First-principles data

triclinic AuF6Sb (P-1)
functional: r2SCAN+rVV10
shear modulus: 8 GPa
Young's modulus (Y): 22 GPa

monoclinic Mg3Mn2N10Ti5 (P2_1/m)
functional: r2SCAN meta-GGA
shear modulus: 165 GPa
Young's modulus (Y): 398 GPa